Simulation summary

- monoclinic Mg₈CoSn₂ (C2/m): r²SCAN Bader partial charge averaged over Mg sites 1.39 e, Bader partial charge averaged over Co sites -5.09 e, Bader partial charge averaged over Sn sites -3.00 e
- tetragonal MgNi₇Sb₂ (I4/mmm): r²SCAN Bader partial charge averaged over Mg sites 1.59 e, Bader partial charge averaged over Ni sites -0.29 e, Bader partial charge averaged over Sb sites 0.23 e
- trigonal KNaReCl₆ (P3̄1c): r2SCAN+rVV10 Bader partial charge averaged over K sites 0.87 e, Bader partial charge averaged over Na sites 0.88 e, Bader partial charge averaged over Re sites 1.85 e, Bader partial charge averaged over Cl sites -0.60 e
- tetragonal Ti₄GaSb (P4/mcc): r²SCAN Bader partial charge averaged over Ti sites 0.77 e, Bader partial charge averaged over Ga sites -1.66 e, Bader partial charge averaged over Sb sites -1.44 e
- TiNi3Al2 (P4/mmm): r²SCAN Bader partial charge averaged over Ti sites 1.28 e, Bader partial charge averaged over Ni sites -1.68 e, Bader partial charge averaged over Al sites 1.88 e
- monoclinic Y₆Sn₂AsTe₃ (C2/m): r2SCAN+rVV10 Bader partial charge averaged over Y sites 1.71 e, Bader partial charge averaged over Sn sites -1.98 e, Bader partial charge averaged over As sites -1.95 e, Bader partial charge averaged over Te sites -1.44 e
- InGa2Ge2 (I4/mmm): r²SCAN Bader partial charge averaged over In sites 0.44 e, Bader partial charge averaged over Ga sites 0.20 e, Bader partial charge averaged over Ge sites -0.42 e
- monoclinic C₈H₅ClN₂O₂ (P2₁/c): r2SCAN+rVV10 Bader partial charge averaged over C sites 0.33 e, Bader partial charge averaged over H sites 0.29 e, Bader partial charge averaged over O sites -0.99 e, Bader partial charge averaged over N sites -0.95 e, Bader partial charge averaged over Cl sites -0.26 e
- CaH2P4O12 (P21/c): r²SCAN Bader partial charge averaged over Ca sites 1.70 e, Bader partial charge averaged over H sites 0.68 e, Bader partial charge averaged over P sites 3.88 e, Bader partial charge averaged over O sites -1.55 e
- orthorhombic Ag₃AuZn₃ (Cmmm): r²SCAN Bader partial charge averaged over Ag sites -0.09 e, Bader partial charge averaged over Au sites -0.77 e, Bader partial charge averaged over Zn sites 0.35 e
- hexagonal ZrNiAs (P6̄m2): r²SCAN Bader partial charge averaged over Zr sites 1.68 e, Bader partial charge averaged over Ni sites -0.64 e, Bader partial charge averaged over As sites -1.05 e
- WO3 (Pm-3m): r²SCAN Bader partial charge averaged over W sites 3.26 e, Bader partial charge averaged over O sites -1.09 e
- tetragonal Y₃Rh₂Ga (P4/mmm): r²SCAN Bader partial charge averaged over Y sites 1.58 e, Bader partial charge averaged over Rh sites -1.72 e, Bader partial charge averaged over Ga sites -1.30 e
- C4H5CuN2S3 (P21/c): r2SCAN+rVV10 Bader partial charge averaged over Cu sites 0.63 e, Bader partial charge averaged over C sites 0.24 e, Bader partial charge averaged over N sites -1.35 e, Bader partial charge averaged over H sites 0.15 e, Bader partial charge averaged over S sites 0.10 e
- hexagonal ScPtP (P6̄m2): r²SCAN Bader partial charge averaged over Sc sites 1.72 e, Bader partial charge averaged over Pt sites -1.14 e, Bader partial charge averaged over P sites -0.58 e
- rhombohedral SrNiCuGe (R3m): r²SCAN Bader partial charge averaged over Sr sites 1.35 e, Bader partial charge averaged over Ni sites -0.50 e, Bader partial charge averaged over Cu sites -0.31 e, Bader partial charge averaged over Ge sites -0.55 e